formula	case	functional	remark	intensity-weighted ⟨ν̃_harm⟩ [cm^-1]	ω_harm (D in place of H) [cm^-1]
α-quartz SiO2(0001) with 9.7 geminal silanols per nm²	band of the rock of CH3 bonded to Si (mixed with the antisymmetric Si-C stretch of CH3 bonded to Si; the 2nd highest in wavenumber of 3 such; 2 modes per cell) at the reacting site after the step O-H* + SiMe3(NMe2) → O-SiMe3* + HNMe2, 1.4 nm² cell	r2SCAN+rVV10	such values missed their lab check in r2SCAN+rVV10; the product may have lower forms	763	622